r2SCAN on HSE06 geometries run on wurtzite GaN, phosphorus at the nitrogen position paired with manganese at the gallium position, charge +2, spin 1, about C3v symmetry, nucleus: Ga with 3 N at 1.92 Å and 1 P at 2.27 Å, 3.7 Å from the atom with the most spin, mean of 3 alike (remark: the isotropic part lacks core polarization; in a test radical the isotropic part was over 25% off the all-electron value) finished: ⁶⁹Ga isotropic hyperfine coupling = 12.0 MHz, axial hyperfine coupling constant b of ⁶⁹Ga (with A∥ = a + 2b) = 2.64 MHz